(01-12) InF3, ligand transfer F* + BBr3 → Br* + BFBr2, which hands Br to a top In atom (originally bonded to 6 F), 1.17 nm² supercell by rev-vdW-DF2//r2SCAN+rVV10 (remark: not checked against measurements) -> adsorption energy before reaction (negative if bound) -1.49 eV, reaction energy ΔE = E(separated products) − E(separated reactants) -1.18 eV, reaction energy with products still adsorbed, relative to the separated reactants -1.15 eV